Simulation summary

KHgI3 in Pna21 by r2SCAN+rVV10 => mass-specific isochoric heat capacity at 298 K 0.198 J/g·K
Cd₂H₂O₆S in C2/c by DFT (r2SCAN) => mass-specific isochoric heat capacity at 298 K 0.493 J/g·K